Computed values

When neutral C in an interstitial position (C_i) in Ca2AgGa5 in P2_1/m (32-atom cell, from the pure elements) is calculated with HSE (remark: doubtful: it includes the strain energy of another functional's geometry), the defect formation enthalpy ΔH_f is 3.0 eV.
We ran GGA-PBEsol on N substituting for O in MgSeO4 in I-4 (1 in 16) and found that its total spin magnetic moment of the cell is 1.001 Bohr magnetons and its largest local spin magnetic moment μ_spin is 0.554 Bohr magnetons.
We ran DFT-LDA on neutral H in an interstitial position (H_i) in Cu2Si in P-62m (27-atom cell, Cu-rich) (remark: doubtful: it includes the strain energy of another functional's geometry) and found that its defect formation enthalpy ΔH_f is 1.1 eV.
When a Mo dopant on a Ti site (MoTi) (site 2 of 4) in Ti4Cu3Al in P4mm (1 in 16) is calculated with r²SCAN, the DOS within ~0.4 eV of E_F is 0.585 states/eV per atom.